First-principles data

formula & symmetry & functional & conduction-band effective mass [m_0] \\
\hline
Fr1 I6 In1 Lu1 Rb1 & F-43m & LDA (VWN) & 0.32 \\